gray As (space group R-3m), (11-20) surface, 9.5 Å film / DFT (PBEsol) / computed band gap: 0.00 eV [measured: bulk As (amorphous): band gap = 1.18 eV (300 K)]
(11-20) Sn2SeTe surface (space group No. 166), 4.4 Å slab / DFT-LDA / computed band gap: 1.05 eV